Calculated properties

r2SCAN + SOC run on monoclinic magnesium ferrite (C2/m) finished: magnetocrystalline anisotropy constant = 0.17 MJ/m³, magnetocrystalline anisotropy (MCA) = 0.038 meV per magnetic atom; vs experiment: MgFe2O4 (Fd-3m): magnetic anisotropy constant -0.004 MJ/m³